formula  system  method  remark  Sc 2p core-level binding energy shift relative to substitutional Sc on the Hf site in charge state -1 [eV]  initial-state component of the Sc 2p XPS chemical shift, referenced to scandium substituting for hafnium in the -1 charge state [eV]  final-state component of the Sc 2p CLS (vs. Sc_Hf with q = -1) [eV]
monoclinic hafnium(IV) oxide  Ti(Hf)-Sc(Hf), charge -1, atom: Sc with 7 O at 2.06 to 2.31 Å, part of the defect  r²SCAN ΔSCF  such values missed their lab check, which had only other elements  0.10  0.18  -0.08